{"compound": "MnFeB2", "space_group": "Pmc2_1, orthorhombic", "method": "r2SCAN", "bulk modulus [GPa]": 192}
{"compound": "Ti3Sn7O20", "space_group": "Cmmm", "method": "MPB, on r2SCAN with the gap of HSE06", "least pitch of two waveguides at 633 nm [nm]": 966}
{"compound": "YCu4Si2", "space_group": "P4_2/mnm, tetragonal", "system": "(210) facet", "method": "r2SCAN", "surface energy [J/m2]": 1.5}
{"compound": "NbI4", "space_group": "Cmc21", "method": "r2SCAN+rVV10", "lattice thermal conductivity in its best direction at 300 K by the Boltzmann equation in r2SCAN [W/(m K)]": 2.83}
{"compound": "Sc2AlSi2", "space_group": "P4/mbm, tetragonal", "method": "r2SCAN+rVV10, for the best-conducting or the mean polarisation", "remark": "above a zero of ε1 at 0.63 eV that is too damped to count", "energy of the lowest plasmon for the best-conducting or the mean polarisation [eV]": 16.46}
{"compound": "Sc2Ru12P7", "space_group": "P-6, hexagonal", "method": "isotropic Eliashberg theory in PBEsol", "superconducting temperature by isotropic Eliashberg theory [K]": 0.8}
{"compound": "YMg4Pd", "space_group": "Pmma, orthorhombic", "method": "r2SCAN with the coupling to phonons", "Sommerfeld coefficient γ in r2SCAN, with any correction for spin-orbit coupling [mJ/(mol K²)]": 9.42}
{"compound": "RbBS2", "space_group": "R-3c", "method": "r2SCAN", "calculated band gap [eV]": 3.1}